compound  symmetry  theory  result
ZnCdMg2S2O2  Pm  DFT-PBEsol  shear modulus (Hill average) 23.66 GPa; Young's modulus (Hill average) 64.66 GPa; highest zone-centre vibration of the computed cell 576.2 cm⁻¹; energy of mixing from Mg2CdZnO4 and Mg2CdZnS4 in the Pm structure 44.92 meV/atom; Poisson's ratio (Hill average) 0.366; longitudinal speed of sound in a polycrystal 5.322 km/s
Bi3PdPt3Sb5  P1  MACE-MPA-0 (machine-learned potential)  shear modulus (Hill average) 34.35 GPa; Young's modulus (Hill average) 91.12 GPa; highest zone-centre vibration of the computed cell 169.8 cm⁻¹; energy of mixing from Pt3PdBi8 and Pt3PdSb8 in the R-3 structure 6.683 meV/atom; Poisson's ratio (Hill average) 0.327; longitudinal speed of sound in a polycrystal 3.514 km/s
PtNiCuAl2  P3m1  SevenNet-0 (machine-learned potential)  shear modulus (Hill average) 37.70 GPa; Young's modulus (Hill average) 103.8 GPa; elastic constant C11 194.2 GPa; elastic constant C12 123.4 GPa; elastic constant C13 94.03 GPa; elastic constant C33 247.9 GPa
Ag4I3Br  Pm-3m  DFT-PBEsol  shear modulus (Hill average) 13.46 GPa; Young's modulus (Hill average) 36.95 GPa; highest zone-centre vibration of the computed cell 116.5 cm⁻¹; energy of mixing from AgBr and AgI in the Fm-3m structure 4.335 meV/atom; Poisson's ratio (Hill average) 0.373; longitudinal speed of sound in a polycrystal 3.045 km/s
BiSc2O4Br  P4/mmm  MACE-MPA-0 (machine-learned potential)  shear modulus (Hill average) 26.26 GPa; Young's modulus (Hill average) 71.26 GPa; elastic constant C11 151.7 GPa; elastic constant C12 83.65 GPa; elastic constant C13 41.25 GPa; elastic constant C33 125.5 GPa
AlAgRbKF6  F-43m  DFT (LDA)  shear modulus (Hill average) 17.66 GPa; Young's modulus (Hill average) 48.83 GPa; Poisson's ratio (Hill average) 0.382; longitudinal speed of sound in a polycrystal 4.593 km/s; transverse speed of sound in a polycrystal 2.005 km/s; elastic Debye temperature 278.9 K
IrTi2ZrHf4Si8  Pm  PET-OMat-S (machine-learned potential)  shear modulus (Hill average) 75.51 GPa; Young's modulus (Hill average) 194.1 GPa; highest zone-centre vibration of the computed cell 413.5 cm⁻¹; energy of mixing from Hf4Ti3IrSi8 and Hf4Zr3IrSi8 in the Pm structure 0.066 meV/atom; Poisson's ratio (Hill average) 0.285; longitudinal speed of sound in a polycrystal 5.465 km/s
Na4Br3Cl  Pm-3m  DFT-PBEsol  shear modulus (Hill average) 12.90 GPa; Young's modulus (Hill average) 32.54 GPa; highest zone-centre vibration of the computed cell 160.8 cm⁻¹; energy of mixing from NaBr and NaCl in the Fm-3m structure 8.379 meV/atom; Poisson's ratio (Hill average) 0.262; longitudinal speed of sound in a polycrystal 3.616 km/s
SnPbRbCsCl6  P2/m  PET-OMat-S (machine-learned potential)  shear modulus (Hill average) 8.42 GPa; Young's modulus (Hill average) 22.29 GPa; highest zone-centre vibration of the computed cell 223.0 cm⁻¹
TaZr3Hf2N6  P3m1  PET-MAD-S 1.6 (machine-learned potential)  shear modulus (Hill average) 175.4 GPa; Young's modulus (Hill average) 417.6 GPa; elastic constant C11 470.0 GPa; elastic constant C12 101.7 GPa; elastic constant C13 91.68 GPa; elastic constant C33 515.9 GPa
Hg2Cd2SeTe3  P3m1  Stillinger-Weber (force field)  shear modulus (Hill average) 18.05 GPa; Young's modulus (Hill average) 47.70 GPa; elastic constant C11 70.43 GPa; elastic constant C12 33.70 GPa; elastic constant C13 29.87 GPa; elastic constant C33 72.48 GPa
CuAgCl2  P3m1  SevenNet-0 (machine-learned potential)  shear modulus (Hill average) 7.02 GPa; Young's modulus (Hill average) 19.96 GPa; elastic constant C11 47.61 GPa; elastic constant C12 34.24 GPa; elastic constant C13 39.33 GPa; elastic constant C33 76.74 GPa
AuGaTe2  P3m1  PET-OMat-S (machine-learned potential)  shear modulus (Hill average) 8.64 GPa; Young's modulus (Hill average) 24.22 GPa; elastic constant C11 57.03 GPa; elastic constant C12 47.70 GPa; elastic constant C13 23.06 GPa; elastic constant C33 68.45 GPa
AlGa4P5  Imm2  SevenNet-l3i5 (machine-learned potential)  shear modulus (Hill average) 39.51 GPa; Young's modulus (Hill average) 101.0 GPa; Poisson's ratio (Hill average) 0.279; Vickers hardness (empirical estimate) 5.966 GPa
ZnCdO2  P-4m2  MACE-MPA-0 (machine-learned potential)  shear modulus (Hill average) 26.70 GPa; Young's modulus (Hill average) 74.04 GPa; elastic constant C11 163.1 GPa; elastic constant C12 63.43 GPa; elastic constant C13 99.61 GPa; elastic constant C33 128.0 GPa
TiSiN2O  Cm  MACE-MPA-0 (machine-learned potential)  shear modulus (Hill average) 56.48 GPa; Young's modulus (Hill average) 142.0 GPa; highest zone-centre vibration of the computed cell 915.1 cm⁻¹; Poisson's ratio (Hill average) 0.257; longitudinal speed of sound in a polycrystal 7.563 km/s; transverse speed of sound in a polycrystal 4.326 km/s